With r²SCAN, we obtain for an O atom (bonded to 3 Ga; 3.75 Å from the defect) at interstitial H (charge +1; as a hydroxyl; nearest metals Ga at 2.4 Å, Ga at 2.4 Å, Ga at 2.6 Å, Zn at 2.7 Å and Zn at 3.1 Å) in amorphous gallium-zinc oxide (5:1 Ga:Zn) (remark: such values missed their lab check; a learned potential made the glass) an oxygen-17 quadrupolar coupling C_Q of 5.65 MHz and an EFG tensor asymmetry of 0.89.
Calculations on an O atom (bonded to 1 In, 1 Ga and 2 Zn at 1.85 to 2.30 Å) in amorphous multicomponent oxide with In, Ga and Zn cations in a mole ratio of 2:3:1 (defect-free, melt-quenched sample 5) with LAK on r²SCAN geometries (remark: such values missed their lab check; a learned potential made the glass) yield an oxygen-17 quadrupolar coupling C_Q of 3.02 MHz.
Calculations on an O atom (bonded to 2 Ga and 1 Zn; to 2 Ga and 2 Zn without the defect; 2.78 Å from the defect) at an O vacancy (charge +2; the missing O was bonded to 2 Ga and 1 Zn; nearest metals Zn at 2.3 Å, Ga at 2.9 Å, Ga at 2.9 Å, Zn at 3.0 Å and Zn at 3.2 Å) in amorphous gallium-zinc oxide (1:5 Ga:Zn) with LAK on r²SCAN geometries (remark: such values missed their lab check; a learned potential made the glass; includes a lasting rearrangement of the glass) yield an oxygen-17 quadrupolar coupling C_Q of 5.67 MHz.
Calculations on an O atom (bonded to 1 Ga and 3 Zn; 3.13 Å from the defect) at an O vacancy (charge 0; the missing O was bonded to 1 In and 2 Zn; nearest metals Zn at 1.2 Å, In at 1.8 Å, Zn at 2.5 Å, Zn at 3.3 Å and Zn at 3.3 Å) in amorphous In-Ga-Zn oxide (In:Ga:Zn = 2:1:3) with HSE06 on r²SCAN geometries (remark: such values missed their lab check; a learned potential made the glass) yield an oxygen-17 quadrupolar coupling C_Q of -2.61 MHz.
With LAK on r²SCAN geometries, we obtain for an O atom (bonded to 2 In, 1 Ga and 1 Zn at 1.90 to 2.26 Å) in amorphous multicomponent oxide with In, Ga and Zn cations in a mole ratio of 3:2:1 (defect-free, melt-quenched sample 8) (remark: such values missed their lab check; a learned potential made the glass) an oxygen-17 quadrupolar coupling C_Q of 1.55 MHz.
With r²SCAN, we obtain for an O atom (bonded to 2 Ga; 3.90 Å from the defect) at an O vacancy holding one H (charge +1; as H on metal; the missing O was bonded to 4 Ga; nearest metals Ga at 1.9 Å, Ga at 2.1 Å, Ga at 2.5 Å, Ga at 2.7 Å and Ga at 3.0 Å) in amorphous indium-gallium oxide (1:5 In:Ga) (remark: such values missed their lab check; a learned potential made the glass; the structure isn't a minimum in HSE06; includes a lasting rearrangement of the glass) an oxygen-17 quadrupolar coupling C_Q of 5.28 MHz and an EFG tensor asymmetry of 0.53.
Calculations on an O atom (bonded to 1 In and 3 Zn; 3.94 Å from the defect) at interstitial H (charge +1; as a hydroxyl; nearest metals Zn at 2.4 Å, Zn at 2.6 Å, In at 2.7 Å, In at 2.9 Å and In at 2.9 Å) in amorphous indium-zinc oxide (2:1 In:Zn) with HSE06 on r²SCAN geometries (remark: such values missed their lab check; a learned potential made the glass) yield an oxygen-17 quadrupolar coupling C_Q of 1.32 MHz.
Calculations on an O atom (bonded to 1 In and 2 Ga; 3.40 Å from the defect) at an O vacancy holding two H (charge +2; as one H on metal and a hydroxyl; the missing O was bonded to 3 Ga; nearest metals Ga at 1.8 Å, Ga at 2.3 Å, Ga at 2.7 Å, Ga at 3.0 Å and Ga at 3.0 Å) in amorphous indium-gallium oxide (1:2 In:Ga) with HSE06 on r²SCAN geometries (remark: such values missed their lab check; a learned potential made the glass) yield an oxygen-17 quadrupolar coupling C_Q of 5.75 MHz.
With LAK on r²SCAN geometries, we obtain for an O atom (bonded to 3 In and 1 Ga; 3.57 Å from the defect) at an O vacancy (charge 0; the missing O was bonded to 4 In; nearest metals In at 1.8 Å, In at 1.9 Å, In at 2.4 Å, In at 2.5 Å and Ga at 3.5 Å) in amorphous In-Ga oxide (In:Ga = 2:1) (remark: such values missed their lab check; a learned potential made the glass) an oxygen-17 quadrupolar coupling C_Q of 1.72 MHz.
With HSE06 on r²SCAN geometries, we obtain for an O atom (bonded to 1 In and 2 Zn; 3.24 Å from the defect) at interstitial H (charge -1; as H on metal; nearest metals Ga at 1.8 Å, In at 1.9 Å, Ga at 3.1 Å, Ga at 3.3 Å and Ga at 3.3 Å) in amorphous multicomponent oxide with In, Ga and Zn cations in a mole ratio of 1:3:2 (remark: such values missed their lab check; a learned potential made the glass; usually not the lowest form at this charge; includes a lasting rearrangement of the glass) an oxygen-17 quadrupolar coupling C_Q of 5.61 MHz.
Calculations on an O atom (bonded to 2 In, 1 Ga and 1 Zn; to 2 In and 1 Ga without the defect; 2.91 Å from the defect) at interstitial H (charge +1; as a hydroxyl; nearest metals Zn at 2.6 Å, In at 2.6 Å, In at 2.7 Å, Zn at 2.9 Å and Ga at 3.2 Å) in InGaZnO4 quenched into the amorphous state at 270 K ps⁻¹ with r²SCAN (remark: such values missed their lab check; a learned potential made the glass; includes a lasting rearrangement of the glass) yield an oxygen-17 quadrupolar coupling C_Q of -2.86 MHz and an EFG tensor asymmetry of 0.30.
With LAK on r²SCAN geometries, we obtain for an O atom (bonded to 2 In and 1 Ga at 2.00 to 2.13 Å) in amorphous In-Ga oxide (In:Ga = 1:1) (defect-free, quenched sample 7) (remark: such values missed their lab check; a learned potential made the glass) an oxygen-17 quadrupolar coupling C_Q of 3.47 MHz.
Calculations on an O atom (bonded to 1 Ga and 3 Zn; 3.38 Å from the defect) at an O vacancy (charge 0; the missing O was bonded to 2 Ga and 2 Zn; nearest metals Zn at 2.1 Å, Ga at 2.2 Å, Ga at 2.2 Å, Zn at 2.3 Å and Ga at 3.5 Å) in amorphous gallium-zinc oxide (2:1 Ga:Zn) with r²SCAN (remark: such values missed their lab check; a learned potential made the glass; the sign means little, as η is near 1) yield an oxygen-17 quadrupolar coupling C_Q of 1.23 MHz and an EFG tensor asymmetry of 1.
Calculations on an O atom (bonded to 2 In, 1 Ga and 1 Zn at 1.99 to 2.35 Å) in amorphous multicomponent oxide with In, Ga and Zn cations in a mole ratio of 3:1:1 (defect-free, melt-quenched sample 7) with LAK on r²SCAN geometries (remark: such values missed their lab check; a learned potential made the glass) yield an oxygen-17 quadrupolar coupling C_Q of 3.02 MHz.
With r²SCAN, we obtain for an O atom (bonded to 3 In; 3.72 Å from the defect) at an O vacancy (charge +2; the missing O was bonded to 2 In and 1 Zn; nearest metals In at 1.7 Å, In at 2.4 Å, Zn at 2.8 Å, Ga at 3.1 Å and Zn at 3.5 Å) in amorphous multicomponent oxide with In, Ga and Zn cations in a mole ratio of 2:1:2 (remark: such values missed their lab check; a learned potential made the glass) an oxygen-17 quadrupolar coupling C_Q of 2.86 MHz and an EFG tensor asymmetry of 0.62.
Calculations on an O atom (bonded to 2 In and 2 Ga at 1.91 to 2.42 Å) in amorphous multicomponent oxide with In, Ga and Zn cations in a mole ratio of 1:1:2 (defect-free, melt-quenched sample 7) with LAK on r²SCAN geometries (remark: such values missed their lab check; a learned potential made the glass; the sign means little, as η is near 1) yield an oxygen-17 quadrupolar coupling C_Q of 2.83 MHz.
With HSE06 on r²SCAN geometries, we obtain for an O atom (bonded to 3 In; to 4 In without the defect; 1.90 Å from the defect) at an O vacancy (charge 0; the missing O was bonded to 3 In; nearest metals In at 1.9 Å, In at 2.0 Å, In at 2.3 Å, In at 2.5 Å and In at 3.4 Å) in In2O3 (amorphous) (remark: such values missed their lab check; a learned potential made the glass; it may ionize in a larger cell; includes a lasting rearrangement of the glass) an oxygen-17 quadrupolar coupling C_Q of 5.32 MHz.
With r²SCAN, we obtain for an O atom (bonded to 4 Zn; to 5 Zn without the defect; 3.67 Å from the defect) at interstitial H (charge +1; as a hydroxyl; nearest metals Zn at 2.5 Å, Zn at 2.5 Å, Zn at 2.5 Å, Zn at 2.8 Å and Zn at 2.8 Å) in amorphous Ga-Zn oxide (Ga:Zn = 1:2) (remark: such values missed their lab check; a learned potential made the glass) an oxygen-17 quadrupolar coupling C_Q of 2.72 MHz and an EFG tensor asymmetry of 0.38.
Calculations on an O atom (bonded to 3 Ga; 3.60 Å from the defect) at interstitial H (charge +1; as a hydroxyl; nearest metals Ga at 2.4 Å, Ga at 2.5 Å, Ga at 2.8 Å, Ga at 3.0 Å and Ga at 3.1 Å) in Ga2O3 (amorphous) with r²SCAN (remark: such values missed their lab check; a learned potential made the glass; includes a lasting rearrangement of the glass) yield an oxygen-17 quadrupolar coupling C_Q of 4.54 MHz and an EFG tensor asymmetry of 0.61.
Calculations on an O atom (bonded to 3 Ga and 1 Zn; 3.79 Å from the defect) at interstitial H (charge +1; as a hydroxyl; nearest metals Ga at 2.3 Å, Zn at 2.4 Å, Zn at 2.5 Å, Ga at 2.7 Å and Ga at 2.8 Å) in amorphous gallium-zinc oxide (1:1 Ga:Zn) with r²SCAN (remark: such values missed their lab check; a learned potential made the glass) yield an oxygen-17 quadrupolar coupling C_Q of 2.82 MHz and an EFG tensor asymmetry of 0.41.
Calculations on an O atom (bonded to 2 In and 1 Ga; to 3 In and 1 Ga without the defect; 2.85 Å from the defect) at an O vacancy holding one H (charge +1; as H on metal; the missing O was bonded to 3 In and 1 Ga; nearest metals Ga at 1.8 Å, In at 2.2 Å, In at 2.3 Å, In at 2.8 Å and Ga at 3.4 Å) in amorphous indium-gallium oxide (3:1 In:Ga) with LAK on r²SCAN geometries (remark: such values missed their lab check; a learned potential made the glass) yield an oxygen-17 quadrupolar coupling C_Q of 3.64 MHz.
Calculations on an O atom (bonded to 2 In and 2 Zn; 2.65 Å from the defect) at an O vacancy with one H 3.6 Å away (charge -1; as H on metal; the missing O was bonded to 2 In and 2 Zn; the metals nearest to the vacant site are In at 1.8 Å, In at 2.1 Å, Zn at 2.3 Å, Zn at 2.4 Å and In at 3.5 Å) in amorphous multicomponent oxide with In, Ga and Zn cations in a mole ratio of 1:1:4 with LAK on r²SCAN geometries (remark: such values missed their lab check; a learned potential made the glass; it may ionize in a larger cell; metals trap two of the electrons, and in HSE06 such forms are almost never as stable as charge +1) yield an oxygen-17 quadrupolar coupling C_Q of -1.51 MHz.
With LAK on r²SCAN geometries, we obtain for an O atom (bonded to 1 In and 3 Zn; 2.75 Å from the defect) at interstitial H (charge +1; as a hydroxyl; nearest metals Zn at 2.4 Å, In at 2.5 Å, Zn at 2.5 Å, In at 2.6 Å and Zn at 3.0 Å) in amorphous indium-zinc oxide (1:3 In:Zn) (remark: such values missed their lab check; a learned potential made the glass) an oxygen-17 quadrupolar coupling C_Q of -2.50 MHz.
With LAK on r²SCAN geometries, we obtain for an O atom (bonded to 3 In and 1 Ga at 1.89 to 2.51 Å) in amorphous multicomponent oxide with In, Ga and Zn cations in a mole ratio of 10:1:1 (defect-free, melt-quenched sample 5) (remark: such values missed their lab check; a learned potential made the glass) an oxygen-17 quadrupolar coupling C_Q of -1.27 MHz.